Calculated properties

formula, symmetry, functional, remark, enthalpy of formation [eV/atom]
ordered Ag2S0.5Se0.5, No. 99, r2SCAN meta-GGA, -, -0.12
Ti3MoCu2, P4/mmm, WC, doubtful: it includes the strain energy of another functional's geometry, -0.09
V2NbSiC4, No. 156, PET-OMAD-S (machine-learned potential), -, 0.11
IrSr2H5, No. 107, DFT (PBEsol), -, -0.64
Sc2MoO6, I-42m, r2SCAN meta-GGA, -, -3.04
ZnAgIn, P4/nmm, HSE06 hybrid DFT, doubtful: it includes the strain energy of another functional's geometry, 0.00
Pt3S2, No. 155, MACE-MPA-0 (machine-learned potential), -, -0.02
ordered Ta0.5Nb0.5Co3, No. 123, DFT (PBEsol), -, -0.24
Lu2MgN, No. 194, r2SCAN meta-GGA, -, -0.94
NiSrGe3, No. 107, r2SCAN+rVV10, -, -0.49
La2SeF2Cl2, No. 166, HSE06+D3(BJ), -, -3.28
ordered In0.5Al0.5S, No. 46, r2SCAN+D3(BJ), -, -1.00
GaInZnTe2S2, No. 1, PET-MAD-S 1.6 (machine-learned potential), -, -0.67
TiTeSe, No. 8, DFT-LDA, doubtful: it includes the strain energy of another functional's geometry, -0.92
InNbO4, I-4m2, r2SCAN meta-GGA, -, -2.47
Y2NBi, No. 129, r2SCAN+SOC, -, -1.51
TaZrSi, No. 129, HSE06 hybrid DFT, doubtful: it includes the strain energy of another functional's geometry, -0.82
V2SrO6, No. 12, r2SCAN meta-GGA, -, -2.77
PtPdNa2P2S8, No. 69, HSE06 hybrid DFT, -, -0.70
Cu4TiS4, I-42m, r2SCAN+SOC, -, -0.75
ordered BiSbSe0.5Te2.5, No. 12, r2SCAN+D3(BJ), -, -0.22
K6PbGeSe6, Cm, WC, -, -1.00
Pb3GeSn2, No. 156, optB88-vdW, -, 0.16
Mo4C3, No. 65, HSE06 hybrid DFT, doubtful: it includes the strain energy of another functional's geometry, -0.01